DFT results

1. Al2 Fe1 Rh3 in P4/mmm: DFT (PBEsol) (remark: without LO-TO splitting) ω_max(Γ) 383 cm-1